First-principles data

Formula & Case & Theory & B-O Wiberg bond order (bond to the leaving group) & Intrinsic atomic orbital charge on the central B [e] & Intrinsic atomic orbital charge on the leaving O [e] \\
\hline
the first intermediate in the aqueous cleavage of the B-O bond of BF2-OSi(OH)3 (a cluster model of borosilicate glass) by HO2⁻ (keeping its O-O bond) & 3 further explicit waters, etchant at 1 mol/L, associative path; at this point: adduct & ωB97M-V/SMD//B3LYP-D4 & 0.81 & 1.00 & -0.93 \\